First-principles data

formula & symmetry & case & expt. & method & remark & result \\
\hline
HfGeO4 & I41/a & - & - & LDA & doubtful: it includes the strain energy of another functional's geometry & formation energy -3.0 eV per atom \\
orthorhombic ordered Nb$_{0.5}$Ta$_{0.5}$Al$_{3}$ & No. 65 & substitutional germanium impurity at the aluminum site (site 2 of 3), 1 in 24 & - & r²SCAN & - & density of states within about 0.4 eV of the Fermi level 0.176 states/eV per atom \\
body-centered cubic Au & - & (001) face, 8.3 Å film & Au (fcc, Fm-3m): mean surface energy = 1.4 J/m² & PET-MAD-S 1.6 (machine-learned potential) & - & surface energy 1.2 J/m² \\
SnPtTe4 & P2/m & - & - & PBE+D3(BJ) & - & lattice constant a 5.379 Å; lattice constant b 4.141 Å; lattice constant c 7.267 Å \\